DFT results

| compound | system | theory | remark | Ga 2p XPS binding energy shift vs. the mean over Ga atoms in the defect-free film [eV] |
|---|---|---|---|---|
| amorphous InGaZnO4 generated with a cooling rate of 3 K/ps | Ga atom (with a share of the trapped electrons; neighbours O at 1.85, 1.91 and 1.95 Å; nearest metal Ga at 2.37 Å; 1.92 Å from the defect) at an O vacancy (charge 0; the missing O was bonded to 3 Ga; nearest metals Ga at 1.7 Å, Ga at 1.9 Å, Ga at 2.4 Å, Ga at 2.8 Å and Zn at 3.3 Å) | r²SCAN ΔSCF | not checked against measurements; a learned potential made the glass | -0.17 |